{"formula": "tetragonal Ta2W9Mo", "sg": "#139", "case": "neutral missing tungsten atom (site 1 of 4), 24-atom supercell, elemental reference states", "xc": "r2SCAN", "formation energy [eV]": 3.8}
{"formula": "monoclinic BiSb3O2S4", "sg": "#8", "xc": "r2SCAN", "electron effective mass [m_e]": 0.47}